ωB97M-V/SMD//B3LYP-D4 with no outer waters predicts that aqueous-phase [GaI2(H2O)4]+ (singlet state, octahedral geometry) has a Ga–I Wiberg BO of 0.84, a WBI_min(Ga–OH2) of 0.33 and a max. WBI(Ga–OH2) of 0.34.